Simulation summary

- SiAsCl (Ima2), at 1 GPa: HSE06@PBE calculated VBM–CBM gap 1.51 eV
- Cu3Au-type Ni3Mn, biaxial ε_∥ = -1%, (111) plane: GGA-PBE density of electronic states g(E) within roughly 0.2 eV on either side of the Fermi level 1.060 states/eV per atom, degree of spin polarisation around E_F 11.80 %, maximum local spin moment 2.993 μB [measured: unstrained Ni3Mn (Cu3Au type, ordered, Pm-3m): ordered moment = 3.18 μB (for Mn, 298 K, neutron diffraction)]
- orthorhombic ScAgCrO4 (No. 74): PBE+U a-axis length 6.116 angstrom, b-axis length 6.595 angstrom, lattice constant c 8.637 angstrom
- orthorhombic SiCO4 (No. 20), -1.2% axial strain in the [001] direction: GGA-PBEsol calculated VBM–CBM gap 6.46 eV